First-principles data

MnBr3 (P-31m)
functional: r²SCAN
ρ: 3.98 g/cm^3
crystal binding energy relative to isolated atoms: 2.71 eV atom⁻¹

BaIrGe<sub>2</sub>P (I4mm)
functional: r²SCAN
ρ: 8.19 g/cm^3
energy above the convex hull of competing phases: 51 meV/atom
crystal binding energy relative to isolated atoms: 4.72 eV atom⁻¹
electronic DOS g(E<sub>F</sub>): 0.29 per eV per atom

Tl<sub>2</sub>MgSnS<sub>4</sub> (I-42m)
functional: r2SCAN+rVV10
ρ: 5.66 g/cm^3
crystal binding energy relative to isolated atoms: 3.57 eV atom⁻¹

EuIrGaSn (C2/m)
functional: LDA
ρ: 10.96 g/cm^3
electronic DOS g(E<sub>F</sub>): 1.02 per eV per atom

BeTi2O3 (P-62m)
functional: r2SCAN+U
ρ: 4.29 g/cm^3
energy above the convex hull of competing phases: 252 meV/atom

zirconium silicon telluride (ZrSiTe) (P4/nmm)
functional: rev-vdW-DF2
ρ: 6.32 g/cm^3
electronic DOS g(E<sub>F</sub>): 0.14 per eV per atom
experiment: density 6.309 g/cm³ (tetragonal, X-ray density from lattice parameters)

titanium monohydride (TiH) (Cccm)
functional: r²SCAN
ρ: 4.13 g/cm^3
energy above the convex hull of competing phases: 43 meV/atom
crystal binding energy relative to isolated atoms: 3.89 eV atom⁻¹
electronic DOS g(E<sub>F</sub>): 0.68 per eV per atom

LuNi<sub>3</sub>Si<sub>2</sub> (P6/mmm)
functional: r²SCAN
ρ: 8.47 g/cm^3
crystal binding energy relative to isolated atoms: 5.33 eV atom⁻¹
electronic DOS g(E<sub>F</sub>): 0.60 per eV per atom

Pd<sub>3</sub>Bi<sub>2</sub> (P-6m2)
functional: r²SCAN
ρ: 11.71 g/cm^3
energy above the convex hull of competing phases: 100 meV/atom
crystal binding energy relative to isolated atoms: 3.55 eV atom⁻¹
electronic DOS g(E<sub>F</sub>): 0.57 per eV per atom

ZrTiBi (I4/mmm)
functional: r²SCAN
ρ: 8.85 g/cm^3
crystal binding energy relative to isolated atoms: 4.58 eV atom⁻¹
electronic DOS g(E<sub>F</sub>): 0.63 per eV per atom

CuIn<sub>2</sub>TiO<sub>6</sub> (Pmma)
functional: r2SCAN+U
ρ: 6.16 g/cm^3
energy above the convex hull of competing phases: 25 meV/atom

HfReSi (P-62m)
functional: r²SCAN
ρ: 13.89 g/cm^3
energy above the convex hull of competing phases: -226 meV/atom
crystal binding energy relative to isolated atoms: 7.03 eV atom⁻¹
electronic DOS g(E<sub>F</sub>): 0.22 per eV per atom

PbTa<sub>2</sub>S<sub>3</sub> (P-6m2)
functional: r²SCAN
ρ: 9.31 g/cm^3
energy above the convex hull of competing phases: 24 meV/atom
crystal binding energy relative to isolated atoms: 5.60 eV atom⁻¹
electronic DOS g(E<sub>F</sub>): 0.22 per eV per atom

BiO(PO<sub>4</sub>) (C2/c)
functional: r²SCAN
ρ: 5.53 g/cm^3
energy above the convex hull of competing phases: 223 meV/atom
crystal binding energy relative to isolated atoms: 4.41 eV atom⁻¹

LiAlSi<sub>2</sub>O<sub>6</sub> (P2<sub>1</sub>2<sub>1</sub>2)
functional: r²SCAN
ρ: 2.42 g/cm^3
energy above the convex hull of competing phases: 8 meV/atom
crystal binding energy relative to isolated atoms: 6.18 eV atom⁻¹
experiment: LiAlSi2O6 (α-spodumene, C2/c): density 3.2 g/cm³

Mn3O4 (I41/amd)
functional: GGA-PBE
ρ: 4.80 g/cm^3
energy above the convex hull of competing phases: -54 meV/atom
crystal binding energy relative to isolated atoms: 5.07 eV atom⁻¹
experiment: density 4.873 g/cm³ (hausmannite, 298 K, X-ray cell volume), cohesive energy 3226.6 kJ/mol, or 4.7774 eV per atom (298 K)

Li3BaMg (I4mm)
functional: r²SCAN
ρ: 1.92 g/cm^3
energy above the convex hull of competing phases: 67 meV/atom
crystal binding energy relative to isolated atoms: 1.66 eV atom⁻¹
electronic DOS g(E<sub>F</sub>): 0.70 per eV per atom

TiAl<sub>2</sub>Si (P4/nmm)
functional: GGA-PBE
ρ: 3.59 g/cm^3
energy above the convex hull of competing phases: 45 meV/atom
crystal binding energy relative to isolated atoms: 4.55 eV atom⁻¹
electronic DOS g(E<sub>F</sub>): 0.39 per eV per atom

YNi<sub>2</sub>P<sub>2</sub> (I4/mmm)
functional: r²SCAN
ρ: 6.40 g/cm^3
energy above the convex hull of competing phases: -9 meV/atom
crystal binding energy relative to isolated atoms: 5.13 eV atom⁻¹
electronic DOS g(E<sub>F</sub>): 0.30 per eV per atom

S<sub>3</sub>Cl (P-1)
functional: r2SCAN+D4
ρ: 2.10 g/cm^3
energy above the convex hull of competing phases: 115 meV/atom

Ru<sub>2</sub>MnSb (P4/mmm)
functional: r²SCAN
ρ: 10.44 g/cm^3
crystal binding energy relative to isolated atoms: 4.74 eV atom⁻¹
electronic DOS g(E<sub>F</sub>): 0.55 per eV per atom

MgBeH<sub>4</sub> (I-4)
functional: r²SCAN
ρ: 0.93 g/cm^3
energy above the convex hull of competing phases: 35 meV/atom
crystal binding energy relative to isolated atoms: 2.62 eV atom⁻¹

LaFeO<sub>2</sub> (R-3m)
functional: r2SCAN+U
ρ: 5.19 g/cm^3

GdAu<sub>2</sub>In (Fm-3m)
functional: r²SCAN
ρ: 12.92 g/cm^3
energy above the convex hull of competing phases: -31 meV/atom
crystal binding energy relative to isolated atoms: 4.06 eV atom⁻¹
electronic DOS g(E<sub>F</sub>): 0.41 per eV per atom

Cu<sub>2</sub>Ge<sub>2</sub>Te<sub>3</sub> (R-3m)
functional: r²SCAN
ρ: 6.65 g/cm^3
energy above the convex hull of competing phases: 136 meV/atom
crystal binding energy relative to isolated atoms: 3.17 eV atom⁻¹

Hf<sub>5</sub>NiSb<sub>3</sub> (P6<sub>3</sub>/mcm)
functional: r2SCAN+rVV10
ρ: 12.31 g/cm^3
energy above the convex hull of competing phases: -1 meV/atom
crystal binding energy relative to isolated atoms: 5.80 eV atom⁻¹
electronic DOS g(E<sub>F</sub>): 0.59 per eV per atom

gadolinium nickel borocarbide (GdNi<sub>2</sub>B<sub>2</sub>C) (I4/mmm)
functional: r²SCAN
ρ: 7.84 g/cm^3
energy above the convex hull of competing phases: -38 meV/atom
crystal binding energy relative to isolated atoms: 6.08 eV atom⁻¹
electronic DOS g(E<sub>F</sub>): 0.41 per eV per atom

KPt<sub>2</sub>S<sub>3</sub> (R-3m)
functional: GGA-PBE
ρ: 6.04 g/cm^3
energy above the convex hull of competing phases: -60 meV/atom
crystal binding energy relative to isolated atoms: 4.22 eV atom⁻¹
experiment: KPt2S3 (phase not stated): density 6.44 g/cm³ (288 K)

ZnCrO4 (Cmcm)
functional: GGA-PBE
ρ: 3.99 g/cm^3
energy above the convex hull of competing phases: -12 meV/atom
crystal binding energy relative to isolated atoms: 4.61 eV atom⁻¹

CsYMgTe<sub>2</sub>S (Cmcm)
functional: r2SCAN+rVV10
ρ: 4.44 g/cm^3
energy above the convex hull of competing phases: 40 meV/atom
crystal binding energy relative to isolated atoms: 4.15 eV atom⁻¹

RbF·2H2O (Ama2)
functional: r2SCAN+rVV10
ρ: 2.67 g/cm^3
crystal binding energy relative to isolated atoms: 3.62 eV atom⁻¹

hafnium diantimonide (HfSb<sub>2</sub>) (P4/nmm)
functional: r²SCAN
ρ: 9.64 g/cm^3
energy above the convex hull of competing phases: 69 meV/atom
crystal binding energy relative to isolated atoms: 4.22 eV atom⁻¹
electronic DOS g(E<sub>F</sub>): 0.37 per eV per atom